Computed values

ωB97M-V//ωB97X-D3(BJ) run on exchange reaction TiBr4(g) + SiH2Cl2(g) → TiHBr3(g) + SiHBrCl2(g) finished: Eckart tunneling factor at the highest transition state (100 °C) = 1, Eckart tunneling factor at the highest transition state (200 °C) = 1, Eckart tunneling factor at the highest transition state (300 °C) = 1, Eckart tunneling factor at the highest transition state (400 °C) = 1
ωB97M-V//ωB97X-D3(BJ) run on gas-phase formation of SiHCl2OCH(CH3)2 and H2 from SiH2Cl2 and CH3CH(CH3)OH by protonolysis finished: Eckart tunneling factor at the highest transition state (100 °C) = 4.2, Eckart tunneling factor at the highest transition state (200 °C) = 2.2, Eckart tunneling factor at the highest transition state (300 °C) = 1.7, Eckart tunneling factor at the highest transition state (400 °C) = 1.5
ωB97M-V//ωB97X-D3(BJ) run on gas-phase reaction SiCl(CH3)3 + Si(OOH)(OSiH3)3 → Si(CH3)3(OOSi(OSiH3)3) + HCl, second reactant: a molecular model of a hydroperoxide; surface modeled: silica finished: Eckart tunneling factor at the highest transition state (100 °C) = 1, Eckart tunneling factor at the highest transition state (200 °C) = 1, Eckart tunneling factor at the highest transition state (300 °C) = 1, Eckart tunneling factor at the highest transition state (400 °C) = 1
ωB97M-V//ωB97X-D3(BJ) run on gas-phase reaction HfCp2Cl2 + SiH3OH → Hf(OSiH3)CpCl2 + CpH, second reactant: a molecular model of a lone silanol, in its smallest model; surface modeled: silica finished: Eckart tunneling factor at the highest transition state (100 °C) = 2.8, Eckart tunneling factor at the highest transition state (200 °C) = 1.8, Eckart tunneling factor at the highest transition state (300 °C) = 1.5, Eckart tunneling factor at the highest transition state (400 °C) = 1.3
ωB97M-V//ωB97X-D3(BJ) run on gas-phase reaction HfCp2Cl2 + HOSiH2OSiH2OH → Hf(OSiH2OSiH2OH)CpCl2 + CpH, path: direct proton transfer from the second OH; second reactant: a molecular model of a pair of neighbouring silanols; surface modeled: silica finished: Eckart tunneling factor at the highest transition state (100 °C) = 2.3, Eckart tunneling factor at the highest transition state (200 °C) = 1.7, Eckart tunneling factor at the highest transition state (300 °C) = 1.4, Eckart tunneling factor at the highest transition state (400 °C) = 1.3
ωB97M-V//ωB97X-D3(BJ) run on gas-phase formation of SiCl3OCH(CH3)2 and H2 from SiHCl3 and CH3CH(CH3)OH by protonolysis finished: Eckart tunneling factor at the highest transition state (100 °C) = 4.5, Eckart tunneling factor at the highest transition state (200 °C) = 2.3, Eckart tunneling factor at the highest transition state (300 °C) = 1.7, Eckart tunneling factor at the highest transition state (400 °C) = 1.5
ωB97M-V//ωB97X-D3(BJ) run on gas-phase reaction Si(CH3)3(N(CH3)2) + Si(OH)3(Si(OH)3) → Si(CH3)3(Si(OH)3) + Si(OH)3(N(CH3)2), second reactant: a molecular model of an oxygen vacancy, which is an Si-Si bond; surface modeled: silica finished: Eckart tunneling factor at the highest transition state (100 °C) = 1, Eckart tunneling factor at the highest transition state (200 °C) = 1, Eckart tunneling factor at the highest transition state (300 °C) = 1, Eckart tunneling factor at the highest transition state (400 °C) = 1
ωB97M-V//ωB97X-D3(BJ) run on gas-phase reaction MoO2Cl2 + C6H5OH → MoO(OC6H5)(OH)Cl2, second reactant: a molecular model of a phenolic hydroxyl; surface modeled: an oxidised carbon mask, or a resist finished: Eckart tunneling factor at the highest transition state (100 °C) = 4.2, Eckart tunneling factor at the highest transition state (200 °C) = 2.3, Eckart tunneling factor at the highest transition state (300 °C) = 1.7, Eckart tunneling factor at the highest transition state (400 °C) = 1.5
ωB97M-V//ωB97X-D3(BJ) run on the gas-phase reaction HfCpCl3 + HOSiH2OSiH2OH → Hf(OSiH2OSiH2OH)CpCl2 + HCl, path: proton relay through the neighboring OH; second reactant: a molecular model of a pair of neighbouring silanols; surface modeled: silica finished: Eckart tunneling factor at the highest transition state (100 °C) = 1, Eckart tunneling factor at the highest transition state (200 °C) = 1, Eckart tunneling factor at the highest transition state (300 °C) = 1, Eckart tunneling factor at the highest transition state (400 °C) = 1
ωB97M-V//ωB97X-D3(BJ) run on abstraction reaction AlCl3 + SiCl3 → AlCl2 + SiCl4 in the gas phase finished: Eckart tunneling factor at the highest transition state (100 °C) = 1, Eckart tunneling factor at the highest transition state (200 °C) = 1, Eckart tunneling factor at the highest transition state (300 °C) = 1, Eckart tunneling factor at the highest transition state (400 °C) = 1
ωB97M-V//ωB97X-D3(BJ) run on gas-phase reaction Hf(CH3O)3Cp + Si(OH)(NH2)3 → Hf(OSi(NH2)3)(CH3O)2Cp + CH3OH, second reactant: a molecular model of a silanol on nitride; surface modeled: silicon nitride finished: Eckart tunneling factor at the highest transition state (100 °C) = 1, Eckart tunneling factor at the highest transition state (200 °C) = 1, Eckart tunneling factor at the highest transition state (300 °C) = 1, Eckart tunneling factor at the highest transition state (400 °C) = 1
ωB97M-V//ωB97X-D3(BJ) (ωB97X-V for some structures) run on gas-phase reaction MoOF4 + cyclo[OSiH2OSiH2OSiH2OSiH2] → MoO(OSiH2OSiH2OSiH2OSiH2F)F3, second reactant: a molecular model of a siloxane ring of four Si; surface modeled: silica finished: Eckart tunneling factor at the highest transition state (100 °C) = 1, Eckart tunneling factor at the highest transition state (200 °C) = 1, Eckart tunneling factor at the highest transition state (300 °C) = 1, Eckart tunneling factor at the highest transition state (400 °C) = 1
ωB97M-V//ωB97X-D3(BJ) run on gas-phase reaction H2O + Si(CH3)(OSiH3)3 → CH4 + Si(OH)(OSiH3)3, second reactant: a molecular model of a methyl; surface modeled: a low-k organosilicate finished: Eckart tunneling factor at the highest transition state (100 °C) = 3.2, Eckart tunneling factor at the highest transition state (200 °C) = 1.9, Eckart tunneling factor at the highest transition state (300 °C) = 1.5, Eckart tunneling factor at the highest transition state (400 °C) = 1.4
ωB97M-V//ωB97X-D3(BJ) run on the gas-phase silylation Al(CH3)2Cl + SiHCl3 → Al(SiCl3)(CH3)2 + HCl finished: Eckart tunneling factor at the highest transition state (100 °C) = 1.1, Eckart tunneling factor at the highest transition state (200 °C) = 1.1, Eckart tunneling factor at the highest transition state (300 °C) = 1, Eckart tunneling factor at the highest transition state (400 °C) = 1
ωB97M-V//ωB97X-D3(BJ) (ωB97X-V for some structures) run on gas-phase oxidative addition MoCp(CO)(NO) + HCl → MoHCpCl(CO)(NO) finished: Eckart tunneling factor at the highest transition state (100 °C) = 1, Eckart tunneling factor at the highest transition state (200 °C) = 1, Eckart tunneling factor at the highest transition state (300 °C) = 1, Eckart tunneling factor at the highest transition state (400 °C) = 1
ωB97M-V//ωB97X-D3(BJ) run on the gas-phase silylation WCl5 + SiH4 → W(SiH3)Cl4 + HCl finished: Eckart tunneling factor at the highest transition state (100 °C) = 1.1, Eckart tunneling factor at the highest transition state (200 °C) = 1, Eckart tunneling factor at the highest transition state (300 °C) = 1, Eckart tunneling factor at the highest transition state (400 °C) = 1
ωB97M-V//ωB97X-D3(BJ) run on vapor-phase reaction of Ir(acac)(CO)2 with SiH4 to form the oxidative-addition product IrH(SiH3)(acac)(CO)2, acac: acetylacetonate finished: Eckart tunneling factor at the highest transition state (100 °C) = 1, Eckart tunneling factor at the highest transition state (200 °C) = 1, Eckart tunneling factor at the highest transition state (300 °C) = 1, Eckart tunneling factor at the highest transition state (400 °C) = 1
ωB97M-V//ωB97X-D3(BJ) run on gas-phase ligand exchange Rh(acac)(cod) + Si2H6 → RhH(cod) + CH3C(O)CHC(CH3)OSiH2SiH3, acac: acetylacetonate, cod: 1,5-cyclooctadiene finished: Eckart tunneling factor at the highest transition state (100 °C) = 1, Eckart tunneling factor at the highest transition state (200 °C) = 1, Eckart tunneling factor at the highest transition state (300 °C) = 1, Eckart tunneling factor at the highest transition state (400 °C) = 1
ωB97M-V//ωB97X-D3(BJ) run on the gas-phase protolysis MoCl4 + (CH3)2NNH2 → Mo(CH3N(CH3)NH)Cl3 + HCl finished: Eckart tunneling factor at the highest transition state (100 °C) = 1, Eckart tunneling factor at the highest transition state (200 °C) = 1, Eckart tunneling factor at the highest transition state (300 °C) = 1, Eckart tunneling factor at the highest transition state (400 °C) = 1
ωB97M-V//ωB97X-D3(BJ) run on gas-phase formation of SiH3SiHCl2 and HN(CH3)2 from SiH3N(CH3)2 and SiH2Cl2 by silylation finished: Eckart tunneling factor at the highest transition state (100 °C) = 1, Eckart tunneling factor at the highest transition state (200 °C) = 1, Eckart tunneling factor at the highest transition state (300 °C) = 1, Eckart tunneling factor at the highest transition state (400 °C) = 1
ωB97M-V//ωB97X-D3(BJ) run on the gas-phase reaction MoOF4 + SiH(OSiH3)3 → MoO(Si(OSiH3)3)F3 + HF, second reactant: a molecular model of a hydride; surface modeled: silica (remark: another of the model's groups binds in the highest saddle, which may lie too low) finished: Eckart tunneling factor at the highest transition state (100 °C) = 2.1, Eckart tunneling factor at the highest transition state (200 °C) = 1.6, Eckart tunneling factor at the highest transition state (300 °C) = 1.3, Eckart tunneling factor at the highest transition state (400 °C) = 1.2
ωB97M-V//ωB97X-D3(BJ) run on the gas-phase protolysis Al(CH3)2Cl + HI → Al(CH3)2I + HCl finished: Eckart tunneling factor at the highest transition state (100 °C) = 1, Eckart tunneling factor at the highest transition state (200 °C) = 1, Eckart tunneling factor at the highest transition state (300 °C) = 1, Eckart tunneling factor at the highest transition state (400 °C) = 1
ωB97M-V//ωB97X-D3(BJ) run on gas-phase protolysis Rh(cod)Cp + N2H4 → Rh(NH2NH)(cod) + CpH, cod: 1,5-cyclooctadiene finished: Eckart tunneling factor at the highest transition state (100 °C) = 1.1, Eckart tunneling factor at the highest transition state (200 °C) = 1.1, Eckart tunneling factor at the highest transition state (300 °C) = 1, Eckart tunneling factor at the highest transition state (400 °C) = 1
ωB97M-V//ωB97X-D3(BJ) run on gas-phase formation of Ta(SiCl3)Cl4 and SiCl4 from TaCl5 and Si2Cl6 by silylation finished: Eckart tunneling factor at the highest transition state (100 °C) = 1, Eckart tunneling factor at the highest transition state (200 °C) = 1, Eckart tunneling factor at the highest transition state (300 °C) = 1, Eckart tunneling factor at the highest transition state (400 °C) = 1
ωB97M-V//ωB97X-D3(BJ) run on ligand-exchange reaction Si(CH3)3(N(CH3)2) + Si2H6 → SiH(CH3)2(N(CH3)2) + CH3SiH2SiH3 in the gas phase finished: Eckart tunneling factor at the highest transition state (100 °C) = 1.1, Eckart tunneling factor at the highest transition state (200 °C) = 1.1, Eckart tunneling factor at the highest transition state (300 °C) = 1, Eckart tunneling factor at the highest transition state (400 °C) = 1
ωB97M-V//ωB97X-D3(BJ) run on gas-phase ligand exchange Cu(Me-amd) + BH3 → CuH + BH2N(C(CH3)(NCH3))(CH3), Me-amd: N,N'-dimethylacetamidinate finished: Eckart tunneling factor at the highest transition state (100 °C) = 1, Eckart tunneling factor at the highest transition state (200 °C) = 1, Eckart tunneling factor at the highest transition state (300 °C) = 1, Eckart tunneling factor at the highest transition state (400 °C) = 1
ωB97M-V//ωB97X-D3(BJ) run on the gas-phase ligand exchange Mo(N(CH3)2)4 + SiH2Cl2 → Mo(N(CH3)2)3Cl + SiH2ClN(CH3)2 finished: Eckart tunneling factor at the highest transition state (100 °C) = 1, Eckart tunneling factor at the highest transition state (200 °C) = 1, Eckart tunneling factor at the highest transition state (300 °C) = 1, Eckart tunneling factor at the highest transition state (400 °C) = 1
ωB97M-V//ωB97X-D3(BJ) run on the gas-phase reaction MoF6 + cyclo[NHSiH2NHSiH2] → Mo(cyclo[NSiH2NHSiH2])F5 + HF, second reactant: a molecular model of a silazane ring of two Si; surface modeled: silicon nitride finished: Eckart tunneling factor at the highest transition state (100 °C) = 1.1, Eckart tunneling factor at the highest transition state (200 °C) = 1.1, Eckart tunneling factor at the highest transition state (300 °C) = 1, Eckart tunneling factor at the highest transition state (400 °C) = 1
ωB97M-V//ωB97X-D3(BJ) run on gas-phase formation of CH3OSi(OCH3)(SiH3)OCH3 and SiH3OCH3 from Si(OCH3)4 and Si2H6 by silylation finished: Eckart tunneling factor at the highest transition state (100 °C) = 1, Eckart tunneling factor at the highest transition state (200 °C) = 1, Eckart tunneling factor at the highest transition state (300 °C) = 1, Eckart tunneling factor at the highest transition state (400 °C) = 1
ωB97M-V//ωB97X-D3(BJ) run on gas-phase reaction SiCl(CH3)3 + Si(NH2)4 → Si(CH3)3(NH2) + SiCl(NH2)3, second reactant: a molecular model of an amino group; surface modeled: silicon nitride finished: Eckart tunneling factor at the highest transition state (100 °C) = 1, Eckart tunneling factor at the highest transition state (200 °C) = 1, Eckart tunneling factor at the highest transition state (300 °C) = 1, Eckart tunneling factor at the highest transition state (400 °C) = 1
ωB97M-V//ωB97X-D3(BJ) run on the gas-phase reaction MoO2Br2 + cyclo[OSiH2OSiH2OSiH2OSiH2] → MoO2(OSiH2OSiH2OSiH2OSiH2Br)Br, second reactant: a molecular model of a siloxane ring of four Si; surface modeled: silica finished: Eckart tunneling factor at the highest transition state (100 °C) = 1, Eckart tunneling factor at the highest transition state (200 °C) = 1, Eckart tunneling factor at the highest transition state (300 °C) = 1, Eckart tunneling factor at the highest transition state (400 °C) = 1
ωB97M-V//ωB97X-D3(BJ) (ωB97X-V for some structures) run on insertion reaction WF6 + SiF2 → W(SiF3)F5 in the gas phase finished: Eckart tunneling factor at the highest transition state (100 °C) = 1, Eckart tunneling factor at the highest transition state (200 °C) = 1, Eckart tunneling factor at the highest transition state (300 °C) = 1, Eckart tunneling factor at the highest transition state (400 °C) = 1